Computed values

| Crystal | Case | Method | Remark | Result |
|---|---|---|---|---|
| Al(acac)(CH3)2* → Al(CH3)2* + acac* on the Al-terminated Ni2Al3(10-11) surface | acac: acetylacetonate | RPBE//rev-vdW-DF2 | this method puts whole depositions too far uphill | ΔE of reaction with adsorbates at infinite separation 0.41 eV |
| α-cristobalite SiO2(101) with 4.9 single silanols per nm² | reaction O-SnMe(NMe2)2* + O3 → O-Sn(NMe2)2(OOOMe)* (oxidant's insertion; following O-H* + SnMe(NMe2)3 → O-SnMe(NMe2)2* + HNMe2; the grafted Sn is bonded to one O of the surface), 1.63 nm² cell | r²SCAN+rVV10 | not checked against measurements | energy of the product relative to the separated reactants -2.48 eV |